Simulation summary

According to r2SCANh+SOC, ordered CsSn0.5Ge0.5FBr2 [Pm] (remark: doubtful: the cell and its end members may not have kept one structure) has an energy of mixing from CsSnFBr2 and CsGeFBr2 in the P21/m structure of 1.583 meV/atom.